r²SCAN+rVV10 predicts that the 119Sn Mössbauer resonance in Sn$_{6}$P$_{2}$Se$_{3}$S in C2/m has an average Mössbauer isomer shift (IS) referenced to CaSnO$_{3}$ or SnO$_{2}$ of 3.22 mm/s.

r2SCAN gives the 119Sn Mössbauer spectrum of SrNb6Sn6 in P6/mmm an average Mössbauer isomer shift (IS) referenced to CaSnO$_{3}$ or SnO$_{2}$ of 1.83 mm/s.

r2SCAN gives the 119Sn Mössbauer spectrum of Sr3Pt2Sn4 in C2/m an average Mössbauer isomer shift (IS) referenced to CaSnO$_{3}$ or SnO$_{2}$ of 2.06 mm/s.

r2SCAN predicts that the 119Sn Mössbauer resonance in NbFeSn$_{2}$ in I4mm has an average Mössbauer isomer shift (IS) referenced to CaSnO$_{3}$ or SnO$_{2}$ of 1.89 mm/s.

r2SCAN gives the 119Sn Mössbauer resonance in La$_{2}$Ir$_{4}$Sn$_{3}$Sb in P$\bar{4}$m2 an average Mössbauer isomer shift (IS) referenced to CaSnO$_{3}$ or SnO$_{2}$ of 1.52 mm/s.

r2SCAN predicts that the 119Sn Mössbauer resonance in Sn$_{6}$SiO$_{8}$ in P6$_{3}$mc has an average Mössbauer isomer shift (IS) referenced to CaSnO$_{3}$ or SnO$_{2}$ of 2.88 mm/s.

r2SCAN gives the 119Sn Mössbauer resonance in Sr$_{2}$Au$_{3}$Sn$_{4}$Bi in P$\bar{4}$m2 an average Mössbauer isomer shift (IS) referenced to CaSnO$_{3}$ or SnO$_{2}$ of 2.15 mm/s.

r2SCAN predicts that the 119Sn Mössbauer spectrum of Sr2Rh4Sn3Bi in P-4m2 has an average Mössbauer isomer shift (IS) referenced to CaSnO$_{3}$ or SnO$_{2}$ of 1.76 mm/s.

r²SCAN+rVV10 gives the 119Sn Mössbauer resonance in ordered SnTe$_{0.75}$Se$_{0.25}$ in Cmmm an average Mössbauer isomer shift (IS) referenced to CaSnO$_{3}$ or SnO$_{2}$ of 3.54 mm/s.

r2SCAN gives the 119Sn Mössbauer resonance in Ba$_{2}$Rh$_{3}$IrSn$_{4}$ in P$\bar{4}$m2 an average Mössbauer isomer shift (IS) referenced to CaSnO$_{3}$ or SnO$_{2}$ of 1.80 mm/s.

r2SCAN gives the 119Sn Mössbauer resonance in Y$_{2}$CuSn$_{2}$ in C2/m an average Mössbauer isomer shift (IS) referenced to CaSnO$_{3}$ or SnO$_{2}$ of 1.78 mm/s.

r2SCAN predicts that the 119Sn Mössbauer spectrum of Y2Sn3 in P4/m has an average Mössbauer isomer shift (IS) referenced to CaSnO$_{3}$ or SnO$_{2}$ of 2.18 mm/s.

r2SCAN predicts that the 119Sn Mössbauer resonance in NiAuSn$_{4}$ in P2$_{1}$/c has an average Mössbauer isomer shift (IS) referenced to CaSnO$_{3}$ or SnO$_{2}$ of 2.38 mm/s.

r2SCAN gives the 119Sn Mössbauer resonance in orthorhombic Ni$_{3}$Sn$_{2}$ an average Mössbauer isomer shift (IS) referenced to CaSnO$_{3}$ or SnO$_{2}$ of 1.60 mm/s.

r2SCAN predicts that the 119Sn Mössbauer resonance in Ca$_{3}$Cu$_{4}$Sn$_{4}$ in Immm has an average Mössbauer isomer shift (IS) referenced to CaSnO$_{3}$ or SnO$_{2}$ of 1.87 mm/s.

r2SCAN predicts that the 119Sn Mössbauer resonance in Ba$_{4}$InSn$_{3}$ in Pmm2 has an average Mössbauer isomer shift (IS) referenced to CaSnO$_{3}$ or SnO$_{2}$ of 2.01 mm/s.